Simulation summary

r2SCAN on r2SCAN+rVV10 geometries gives a surface Hf atom (bonded to 5 O and N, and to O of the adsorbate; 1.2 Å below the adsorbate-free surface's top heavy atom) beside intact adsorbed H2O on aminated m-HfO$_2$(001) with 3.8 bridging NH$_2$/nm² and 3.8 bridging OH/nm² (areal coverage of 0.95 per square nanometer) (remark: the surface is metastable, as it has a lower form; at best metastable, as a reacted form is lower) a Bader charge of Hf (ground state) of 2.61 e and a Bader charge of Hf (with the core hole, counting its charge) of 2.75 e.
r2SCAN+rVV10 predicts that As-doped wurtzite GaN (4.17% anion substitution) (Ga$_{48}$N$_{46}$As$_2$ supercell, zero stress) (remark: not checked against measurements) has an electromechanical coupling kt² of 1.6 %.
DFT-r2SCAN gives Pca2_1 Hf$_{0.5}$Zr$_{0.5}$O$_2$:Si with 3.12% Si on the cation sublattice and 3.12% uncompensated O vacancies on the O sublattice (zero stress, single Zr$_{16}$Hf$_{15}$SiO$_{62}$ SQS, homogeneous polarization switching via Pbcm, O ions crossing the cation planes) (remark: the same calculation in r2SCAN+rVV10 missed its lab check; real films switch at far lower fields) an intrinsic coercive field from the path's steepest slope (forward) of 17.1 MV/cm and an intrinsic coercive field from the path's steepest slope (backward) of 13.3 MV/cm.
DFT-PBEsol gives the band of the symmetric stretch of H bonded to Ru and Si (mixed with the antisymmetric stretch of H bonded to Ru and Si; 2 modes per cell) at the reacting site after the step SiH3(NiPr2) → SiH3* + NiPr2* on pristine Ru(0001) slab (cell area 1.0 nm²) (remark: not checked against measurements; the product may have lower forms) an infrared intensity (per cell, field normal to the surface) of 7.0 km/mol.
harmonic transition-state theory on r2SCAN+rVV10//rev-vdW-DF2 gives the reaction Ti(CH3)2Cp2* → Ti(CH2)(CH3)Cp2* + H* on Si-terminated C54-TiSi2(111) precovered with 17.6 Ti per nm² (surface cell area 1.82 nm²) (remark: the same calculation in rev-vdW-DF2 missed its lab check on clean surfaces' barriers; the program warned about an electronic state; it may split as it lands; may be too fast, as any rise to the separated fragments isn't counted) a log10 of the forward rate constant in s⁻¹ (200 °C) of 10.7, a log10 of the forward rate constant in s⁻¹ (300 °C) of 11.1 and a log10 of the forward rate constant in s⁻¹ (400 °C) of 11.4.
r2SCAN+rVV10 predicts that the reaction H2(g) + C2H5* → H* + C2H6(g) (exchange with a surface group; the molecule's H atom bonds to the surface group's C atom, and the rest of the molecule stays on the surface) at a surface Ga atom on otherwise clean GaN(11-20) (a neighbouring N bears H, 1.14 nm² cell) (remark: not checked against measurements) has an activation barrier (from the adsorbed state) of 1.07 eV, a transition-state energy (relative to the separated reactants) of 0.88 eV, a reverse barrier (from the adsorbed products) of 1.05 eV and an overall barrier (largest rise from any state to a later one, desorption included) of 1.07 eV.
r2SCAN+rVV10//rev-vdW-DF2 predicts that the sublimation Ag3(C8H10F3N2)3(s) → Ag3(C8H10F3N2)3(g) (C8H10F3N2 has SMILES CC(C)(C)c1cc(C(F)(F)F)[n-]n1) (crystalline molecular solid, P21/c, 4 formula units per primitive unit cell, crystallographic disorder removed in the model) (remark: the same calculation in rev-vdW-DF2 missed its lab check on differences between like compounds) has a static sublimation energy (no vibrations) of 210.5 kJ/mol and a sublimation enthalpy at 298 K (estimated as the static energy minus 2RT) of 205.5 kJ/mol.
HSE06 on r2SCAN geometries gives an In atom (bonded to 6 O; 3.72 Å from the defect) at an O vacancy holding one H (charge -1; as H on metal; the missing O was bonded to 1 In, 2 Ga and 1 Zn; nearest metals Zn at 2.1 Å, In at 2.2 Å, Ga at 2.2 Å, Ga at 2.8 Å and Zn at 3.1 Å) in amorphous In-Ga-Zn-O (In:Ga:Zn = 1:4:1) (remark: such values missed their lab check, which had only other elements; a learned potential made the glass; it may ionize in a larger cell; metals trap two of the electrons, and in HSE06 such forms are almost never as stable as charge +1) a quadrupole coupling C_Q of ¹¹⁵In of -46 MHz.
PBEsol on rescaled r2SCAN geometries gives a free-standing (101) nanofilm (thickness 1.13 nm) of W$_2$N in I4$_1$/amd, tetragonal (18-atomic-layer slab, W-terminated on both sides, each cut 0.94 Å above the next N/W layer) (remark: functionals differ widely on its moments) a largest atomic magnetic moment of 0.00 μB.
PBEsol ΔSCF on r2SCAN geometries predicts that Ge substituting for La in hexagonal La$_2$O$_3$ in P$\bar{3}$m1, trigonal (charge -3, atom: Ge with 2 O at 2.00 to 2.09 Å and 2 La at 3.15 to 3.24 Å, part of the defect) (remark: such values missed their lab check) has a core-level Ge 2p binding-energy shift (relative to Ge on La's site at charge +1) of -2.59 eV.
LAK on r2SCAN geometries gives an O atom (bonded to 3 In and 1 Ga; 2.79 Å from the defect) at an O vacancy with one H 3.4 Å away (charge -1; as H on metal; the missing O was bonded to 2 In, 1 Ga and 1 Zn; the metals nearest to the vacant site are In at 1.5 Å, In at 1.8 Å, In at 2.6 Å, In at 2.8 Å and Ga at 3.4 Å) in amorphous In-Ga-Zn-O (In:Ga:Zn = 2:3:1) (remark: such values missed their lab check; a learned potential made the glass; metals trap two of the electrons, and in HSE06 such forms are almost never as stable as charge +1) a quadrupole coupling C_Q of ¹⁷O of -3.41 MHz.
DFT-r2SCAN gives an O atom (neighbours Zn at 1.95 Å (which has 4 O), Zn at 1.95 Å (4 O), Zn at 1.99 Å (3 O), Zn at 2.06 Å (4 O); 2.98 Å from the defect) at an O vacancy (charge 0; the missing O was bonded to 1 Ga and 2 Zn; nearest metals Zn at 1.3 Å, Ga at 1.6 Å, Zn at 1.7 Å, Zn at 3.4 Å and Ga at 3.5 Å) in gallium zinc oxide (amorphous, 1 Ga per 2 Zn) (remark: such values missed their lab check; a learned potential made the glass) a quadrupole coupling C_Q of ¹⁷O of 3.60 MHz and a field-gradient asymmetry η of 0.69.
LAK on r2SCAN geometries predicts that an O atom (bonded to 4 Zn at 1.94 to 1.99 Å) in amorphous In-Ga-Zn-O (In:Ga:Zn = 1:1:4) (defect-free, melt-quenched sample 6) (remark: such values missed their lab check; a learned potential made the glass; the sign means little, as η is near 1) has a quadrupole coupling C_Q of ¹⁷O of -1.95 MHz.
DFT-PBEsol predicts that the band of the O-H stretch of hydrogen-bonded OH bonded to Hf and Si (one mode per cell) at the reacting site before the step O-HfBr3* + NH3 → O-HfBr2(NH2)* + HBr (earlier: HfBr4 binds at O-H and loses Br as HBr) on alpha-cristobalite SiO$_2$ (101) surface carrying 4.9 × 10¹⁴ single silanols/cm² (cell area 1.6 nm²) (remark: such values missed their lab check in r2SCAN+rVV10) has a harmonic wavenumber of 3237 cm-1.
LAK on r2SCAN geometries gives an In atom (bonded to 5 O; 3.36 Å from the defect) at interstitial H (charge -1; as a hydroxyl; nearest metals In at 2.6 Å, In at 3.0 Å, In at 3.0 Å, In at 3.3 Å and In at 3.3 Å) in indium zinc oxide (amorphous, 5 In per 1 Zn) (remark: such values missed their lab check, which had only other elements; a learned potential made the glass; the structure isn't a minimum in HSE06; it may ionize in a larger cell; metals trap two of the electrons, and in HSE06 such forms are almost never as stable as charge +1; includes a lasting rearrangement of the glass; the sign means little, as η is near 1) a quadrupole coupling C_Q of ¹¹⁵In of 228 MHz.
r2SCAN+rVV10 gives Zr substituting for Bi in tellurobismuthite (Bi$_2$Te$_3$) a distance from the Zr atom to its nearest neighbour, Te (charge +1) of 2.93 Å and a displacement of the Zr atom from the lattice site (charge +1) of 0.19 Å.